Computed values

Within DFT-PBE, a neutral F vacancy (next to 3 Ba and 1 Sr) in BaSrF4 in Pmn21 (24-atom cell) is found to have a total magnetic moment per cell of 1 μ_B and a maximum atom-resolved spin moment of 0.035 μ_B. A neutral Br monovacancy (V_Br) in a sheet of BrGe₂P (32-atom simulation cell, biaxially strained in-plane by +2%) was studied in DFT-PBE (remark: doubtful: the moment doesn't fit the electron count, so bands are partly filled on this k-mesh), where its total magnetic moment per cell equals 0.564 μ_B and its maximum atom-resolved spin moment equals 0.197 μ_B. A neutral Cd monovacancy (V_Cd) (site 4 of 6) in monoclinic Cd₃SSe₂ in Cm, No. 8 (cell size N_atoms = 36) was studied in hybrid DFT (HSE06) (remark: doubtful), where its total magnetic moment per cell equals 2 μ_B. Substitutional Cl on the S site (Cl_S) in a sheet of MoS₂ (x_Cl = 12.5%) was studied in DFT-PBEsol (remark: doubtful: the moment doesn't fit the electron count, so bands are partly filled on this k-mesh), where its total magnetic moment per cell equals 0.518 μ_B and its maximum atom-resolved spin moment equals 0.123 μ_B. In substituting for Ge in SnGeO4 in I41/a (25% In) was studied in DFT-PBEsol, where its total magnetic moment per cell equals 1 μ_B and its maximum atom-resolved spin moment equals 0.087 μ_B. Within DFT-PBEsol, substitutional Sb on the Si site (Sb_Si) (site 2 of 2) in trigonal C₂HfSi in P3m1, No. 156 (1 of 8 replaced) is found to have a total magnetic moment per cell of 0.998 μ_B and a maximum atom-resolved spin moment of 0.104 μ_B. Neutral antisite Na on the Al sublattice (Na_Al) in alpha-AlNaO₂ in R3̄m, No. 166 (+1.2% biaxial strain in the (0001) plane of the ordered structure, 28-atom supercell) was studied in DFT-PBE, where its total magnetic moment per cell equals 2 μ_B and its maximum atom-resolved spin moment equals 0.141 μ_B. Within DFT-PBEsol, Cd substituting for Al (site 1 of 2) in Ga3Al2N5 in Cm (1 in 6) (remark: doubtful) is found to have a total magnetic moment per cell of 0.184 μ_B and a maximum atom-resolved spin moment of 0.044 μ_B. Within DFT-PBEsol, a neutral Cd monovacancy (V_Cd) (next to 4 S) in tetragonal Cd₃S₄TeZn₂ in I4̄m2, No. 119 (cell size N_atoms = 30) (remark: doubtful) is found to have a total magnetic moment per cell of 0.370 μ_B and a maximum atom-resolved spin moment of 0.045 μ_B. Substitutional Si on the Sb site (Si_Sb) in a sheet of BiSbSeTe₂ (1 of 4 replaced) was studied in LAK (remark: doubtful), where its total magnetic moment per cell equals 1 μ_B. Substitutional I on the Se site (I_Se) (next to 3 Mo) in trigonal CrMoS₂Se₂ in P3m1, No. 156 (x_I = 12.5%) was studied in DFT-PBE (remark: doubtful: the moment doesn't fit the electron count, so bands are partly filled on this k-mesh), where its total magnetic moment per cell equals 0.678 μ_B and its maximum atom-resolved spin moment equals 0.162 μ_B. Within rev-vdW-DF2, substitutional Cl on the S site (Cl_S) (site 3 of 3) in trigonal Hf₂S₃Se₃Zr in P3m1, No. 156 (1 of 12 replaced) (remark: doubtful) is found to have a total magnetic moment per cell of 0.253 μ_B and a maximum atom-resolved spin moment of 0.041 μ_B. Substitutional I on the Se site (I_Se) in cubic AsNa₃Se₃ in P2₁3, No. 198 (1 of 12 replaced) was studied in DFT-PBE, where its total magnetic moment per cell equals 1 μ_B and its maximum atom-resolved spin moment equals 0.669 μ_B. Within DFT (r2SCAN), substitutional In on the Ge site (In_Ge) in monoclinic GeO₆Si₂ in C2, No. 5 (1 of 4 replaced) is found to have a total magnetic moment per cell of 1 μ_B and a maximum atom-resolved spin moment of 0.139 μ_B. Within DFT-PBE, O substituting for F (site 3 of 3) in CdMg3F8 in C2/m (12.5% O) is found to have a total magnetic moment per cell of 1 μ_B and a maximum atom-resolved spin moment of 0.887 μ_B. A neutral Ga monovacancy (V_Ga) in AsGa (cell size N_atoms = 32) was studied in DFT-PBE (remark: doubtful: the moment doesn't fit the electron count, so bands are partly filled on this k-mesh), where its total magnetic moment per cell equals 1.885 μ_B and its maximum atom-resolved spin moment equals 0.122 μ_B.